First-principles data

An O atom (neighbours Ga at 1.83 Å (which has 4 O), Zn at 2.00 Å (5 O), In at 2.12 Å (4 O); 2.41 Å from the defect) at an O vacancy holding one H (charge 0; as H on metal; the missing O was bonded to 1 In and 2 Ga; nearest metals Ga at 1.7 Å, In at 2.3 Å, Ga at 2.5 Å, Ga at 3.5 Å and Zn at 3.6 Å) in low-density a-InGaZnO4 (ρ = 5.53 g/cm³) was studied in LAK on r2SCAN geometries (remark: not checked against measurements; a learned potential made the glass; it may ionize in a larger cell; this form is never the stable one in HSE06), where its isotropic ¹⁷O hyperfine coupling equals -54.2 MHz, its principal ¹⁷O hyperfine value (smallest in size) equals -44.2 MHz, its principal ¹⁷O hyperfine value (middle in size) equals -44.4 MHz and its principal ¹⁷O hyperfine value (largest in size) equals -73.9 MHz.
Within HSE06 on r2SCAN geometries, an O atom (neighbours Ga at 1.79 Å (which has 3 O), Ga at 1.83 Å (4 O), Zn at 2.10 Å (5 O); 3.11 Å from the defect) at an O vacancy (charge +1; the missing O was bonded to 1 Ga and 3 Zn; nearest metals Zn at 2.1 Å, Zn at 2.2 Å, Zn at 2.5 Å, Ga at 2.5 Å and Ga at 3.1 Å) in amorphous In-Ga-Zn oxide (In:Ga:Zn = 1:3:6) (remark: not checked against measurements; a learned potential made the glass; this form is never the stable one in HSE06) is found to have an isotropic ¹⁷O hyperfine coupling of -45.3 MHz, a principal ¹⁷O hyperfine value (smallest in size) of -32.3 MHz, a principal ¹⁷O hyperfine value (middle in size) of -32.9 MHz and a principal ¹⁷O hyperfine value (largest in size) of -70.7 MHz.
An O atom (neighbours Ga at 1.94 Å (which has 5 O), In at 2.04 Å (3 O), In at 2.29 Å (7 O); 4.13 Å from the defect) at an O vacancy (charge +1; the missing O was bonded to 1 In and 2 Ga; nearest metals Ga at 1.5 Å, Ga at 2.1 Å, In at 2.2 Å, Ga at 3.4 Å and Ga at 3.4 Å) in amorphous In-Ga-O with In:Ga = 1:2 was studied in LAK on r2SCAN geometries (remark: not checked against measurements; a learned potential made the glass; this form is never the stable one in HSE06), where its isotropic ¹⁷O hyperfine coupling equals -15.0 MHz, its principal ¹⁷O hyperfine value (smallest in size) equals -3.8 MHz, its principal ¹⁷O hyperfine value (middle in size) equals -4.7 MHz and its principal ¹⁷O hyperfine value (largest in size) equals -36.5 MHz.
An O atom (neighbours Ga at 1.85 Å (which has 5 O), Ga at 1.86 Å (5 O), Zn at 1.99 Å (4 O); 2.82 Å from the defect) at an O vacancy (charge +1; the missing O was bonded to 2 Ga and 2 Zn; nearest metals Ga at 1.8 Å, Zn at 2.0 Å, Zn at 2.2 Å, Ga at 2.3 Å and Ga at 3.2 Å) in amorphous Ga-Zn-O with Ga:Zn = 5:1 was studied in HSE06 on r2SCAN geometries (remark: not checked against measurements; a learned potential made the glass; this form is never the stable one in HSE06), where its isotropic ¹⁷O hyperfine coupling equals -93.0 MHz, its principal ¹⁷O hyperfine value (smallest in size) equals -79.0 MHz, its principal ¹⁷O hyperfine value (middle in size) equals -79.0 MHz and its principal ¹⁷O hyperfine value (largest in size) equals -122 MHz.
Within LAK on r2SCAN geometries, an O atom (neighbours Ga at 1.83 Å (which has 3 O), Ga at 1.88 Å (5 O), Ga at 1.98 Å (5 O); 2.91 Å from the defect) at an O vacancy (charge +1; the missing O was bonded to 3 Ga; nearest metals Ga at 1.9 Å, Ga at 2.3 Å, Ga at 2.5 Å, Ga at 2.7 Å and Ga at 2.9 Å) in non-crystalline Ga2O3 (remark: not checked against measurements; a learned potential made the glass; the structure isn't a minimum in HSE06; this form is never the stable one in HSE06) is found to have an isotropic ¹⁷O hyperfine coupling of -41.4 MHz, a principal ¹⁷O hyperfine value (smallest in size) of -28.8 MHz, a principal ¹⁷O hyperfine value (middle in size) of -29.4 MHz and a principal ¹⁷O hyperfine value (largest in size) of -66.0 MHz.
Within r2SCAN meta-GGA, an O atom (neighbours Ga at 1.85 Å (which has 3 O), Zn at 1.97 Å (4 O), Zn at 2.03 Å (4 O), Zn at 2.20 Å (5 O); 2.97 Å from the defect) at an O vacancy (charge +1; the missing O was bonded to 1 Ga and 3 Zn; nearest metals Ga at 1.5 Å, Zn at 1.9 Å, Zn at 2.2 Å, Zn at 2.3 Å and Zn at 3.4 Å) in amorphous Ga-Zn-O with Ga:Zn = 1:5 (remark: not checked against measurements; a learned potential made the glass; this form is never the stable one in HSE06) is found to have an isotropic ¹⁷O hyperfine coupling of -24.4 MHz, a principal ¹⁷O hyperfine value (smallest in size) of -9.7 MHz, a principal ¹⁷O hyperfine value (middle in size) of -10.0 MHz and a principal ¹⁷O hyperfine value (largest in size) of -53.6 MHz.
An O atom (neighbours Ga at 1.85 Å (which has 3 O), Ga at 1.87 Å (4 O), In at 2.13 Å (5 O); 3.13 Å from the defect) at an O vacancy holding one H (charge 0; as H on metal; the missing O was bonded to 2 Ga and 1 Zn; nearest metals Ga at 1.7 Å, Ga at 1.8 Å, Zn at 2.0 Å, Ga at 3.5 Å and Zn at 3.6 Å) in amorphous In-Ga-Zn oxide (In:Ga:Zn = 1:3:2) was studied in r2SCAN meta-GGA (remark: not checked against measurements; a learned potential made the glass; this form is never the stable one in HSE06), where its isotropic ¹⁷O hyperfine coupling equals -56.2 MHz, its principal ¹⁷O hyperfine value (smallest in size) equals -44.6 MHz, its principal ¹⁷O hyperfine value (middle in size) equals -45.2 MHz and its principal ¹⁷O hyperfine value (largest in size) equals -78.7 MHz.